DFT (PBEsol) gives a (001) film of NbRhPt3 (about 8 Å thick ({110} on the underlying tetragonal axes), with Ta for the outermost Nb) a work function of 5.1 eV.
DFT (r2SCAN) gives the (001) face of Mn1 Ru3 in Pmmn (t_film = 9.2 Å) a surface energy of 3.0 J/m².
hybrid DFT (HSE06) predicts that an ultrathin sheet of Sn2 Te3 in R-3m (3L) (remark: doubtful) has a density of states within about 0.2 eV of the Fermi level of 0.438 states/eV per atom.
AFQMC gives P1 S1 Sb1 in P1 a cohesive energy of 3.164 eV/atom.
DFT (PBEsol) predicts that the (11-20) face of O6 Sn1 Sr1 Te1 in P312 (t_film = 5.3 Å) has an ionization energy of 6.3 eV.
WC gives Li substituting for Na (11-fold site) in Na3CoO2 in P42/mnm (1 in 24) a net spin moment of the cell of 16 μB and a largest spin moment on one atom of 1.686 μB.
MS-B86bl predicts that Mg2 Pd3 Sc1 in P4/mmm has a density of states within about 0.4 eV of the Fermi level of 0.436 states/eV per atom.
HSEsol predicts that the (101) face of Al1 Au8 in I4/mmm (t_film = 14.4 Å) has a work function of 5.0 eV.
DFT-LDA gives the (11-20) face of Al3 Cu1 in R-3m (t_film = 5.6 Å) (remark: doubtful) a density of states within about 0.2 eV of the Fermi level of 0.345 states/eV per atom.
EV93 predicts that the (010) surface of In4AlP2Sb3 in Cm (6.5 Å film) has an electron affinity of 4.0 eV.
hybrid DFT (HSE06) gives Al2 C4 Ti3 W3 in P3m1 a formation energy of -0.5 eV per atom.
DFT (PBEsol) gives a (100) slab of Al2 Ba3 Sn2 (~11 Å thick, outermost Al replaced by Ga) a mean distance to the nearest neighbour of 3.027 Å, a height between the outermost atoms of 9.473 Å and a distance from a replaced site to the nearest atom of the rest of the film of 2.751 Å.